When tetragonal Ba3In2O6 (space group I4/mmm, No. 139) (-2.4% biaxial strain in the (100) plane, other dimensions held) is calculated with DFT-PBEsol (remark: doubtful), the hole mass (harmonic mean over directions) is 0.904 m_e.
We ran DFT-PBEsol on trigonal Ga4B2N3P3 (space group P3m1, No. 156) and found that its density of states within about 0.4 eV of the Fermi level is 0.153 states/eV per atom.